{"formula": "Cs2InP", "sg": "Amm2", "xc": "PET-MAD-S 1.6 (machine-learned potential)", "energy of formation [eV/atom]": -0.39}
{"formula": "NbCu4", "sg": "I4/m", "xc": "AM05", "energy of formation [eV/atom]": 0.13}
{"formula": "L12 NiAu3", "sg": "Pm-3m", "xc": "GGA-PBEsol", "energy of formation [eV/atom]": 0.08}
{"formula": "Fr2BaSrF6", "sg": "Fm-3m", "xc": "LAK", "remark": "doubtful: it includes the strain energy of another functional's geometry", "energy of formation [eV/atom]": -3.67}
{"formula": "ordered BeS0.5Te0.5", "sg": "I-42d", "case": "biaxially strained by +3.6% in the (001) plane, cell otherwise fixed", "xc": "GGA-PBEsol", "static permittivity": 8.8}
{"formula": "Zr2TiS6", "sg": "C2/m", "xc": "HSE06", "remark": "doubtful: it includes the strain energy of another functional's geometry", "energy of formation [eV/atom]": -1.63}
{"formula": "In2Ga3BP6", "sg": "Pmm2", "xc": "PBE0+SOC", "theoretical band gap [eV]": 1.78}
{"formula": "Bi2VSbO8", "sg": "I-4", "xc": "r²SCAN", "volume [Å³/atom]": 13.2}
{"formula": "MoP2", "sg": "C2/m", "case": "under biaxial strain of +1.5% in the (001) plane", "xc": "GGA-PBEsol", "density of states within about 0.2 eV of the Fermi level [states/eV per atom]": 0.257, "energy relative to the unstrained cell [meV/atom]": 7.398, "mean in-plane stress, positive in tension [GPa]": 5.267}
{"formula": "Ni3GaSi2", "sg": "P6/mmm", "xc": "r²SCAN", "resistivity times mean free path, ρλ (along c) [10⁻¹⁶ Ω m²]": 8.026}
{"formula": "AuGa", "sg": "Pnma", "xc": "GGA-PBEsol", "lowest optical phonon at the zone centre (negative if imaginary) [cm⁻¹]": 49.91}
{"formula": "TeSe2", "sg": "C2", "xc": "HSE06+D3", "shortest distance from Se to its first shell of neighbours [Å]": 2.380, "longest distance from Se to its first shell of neighbours [Å]": 2.562}
{"formula": "HfAuAl", "sg": "F-43m", "case": "under biaxial strain of -0.5% in the (001) plane", "xc": "r²SCAN", "energy relative to the unstrained cell [meV/atom]": 0.670, "mean in-plane stress, positive in tension [GPa]": -1.055}
{"formula": "W2V3", "sg": "Fmmm", "xc": "r²SCAN", "theoretical band gap [eV]": 0.00}
{"formula": "CaLa2Te3", "sg": "P-3m1", "xc": "PET-OMat-S (machine-learned potential)", "volume [Å³/atom]": 33.7}
{"formula": "Y2ZnTiO6", "sg": "R-3", "xc": "GGA-PBEsol", "energy of formation [eV/atom]": -3.01}